Calculated properties

| Compound | Symmetry | System | Functional | Remark | Axial ¹⁸³W hyperfine coupling b (A∥ = a + 2b) [MHz] |
|---|---|---|---|---|---|
| HfZrO4 | Pc | La on Hf's site next to W on Hf's site, polar orthorhombic phase, Hf and Zr in alternate (001) planes, charge -1, spin 1, about C1 symmetry, nucleus: W with 7 O at 2.02 to 2.19 Å, part of the defect and with the most spin | PBEsol on HSE06 geometries | transition-metal guests' couplings missed their lab check; the orbital term is left out, and may be large; the isotropic part lacks core polarization | 7.90 |
| InGaZnO4 | P2/m | W on In's site next to Zn on Ga's site, Ga and Zn ordered in rows, charge 0, spin 1, on the In site with 6 O at a mean 2.19 Å, about Cs symmetry, nucleus: W with 6 O at 2.02 to 2.14 Å, part of the defect and with the most spin | DD-PBE0 on HSE06 geometries | transition-metal guests' couplings missed their lab check; sensitive to the k-mesh; rough, as it's sensitive to the k-mesh; the orbital term is left out, and may be large; the isotropic part lacks core polarization | 16.5 |
| monoclinic HfO2 | - | C(O)–W(Hf), charge +1, spin 1/2, on the O site with 4 Hf at a mean 2.20 Å, about C1 symmetry, nucleus: W with 6 O at 1.89 to 2.25 Å and 1 C at 1.91 Å, part of the defect, 1.91 Å from the atom with the most spin | DD-PBE0 on HSE06 geometries | transition-metal guests' couplings missed their lab check; this charge is never the stable one; the isotropic part lacks core polarization | 3.36 |